Computed values

compound & method & remark & log10 of the desorption rate constant in s⁻¹ (200 °C) & log10 of the desorption rate constant in s⁻¹ (300 °C) & log10 of the desorption rate constant in s⁻¹ (400 °C) \\
\hline
CH$_3$CHO adsorbed on the Ru(0001) surface & detailed balance with unit sticking on r2SCAN+rVV10//rev-vdW-DF2 & the same calculation in rev-vdW-DF2 missed its lab check on binding energies & 3.1 & 5.6 & 7.4 \\
CH2CCHC(CH2)OH adsorbed on Mo(111) & detailed balance with unit sticking on optB88-vdW//rev-vdW-DF2 & the same calculation in rev-vdW-DF2 missed its lab check on binding energies & -21.0 & -13.9 & -8.9 \\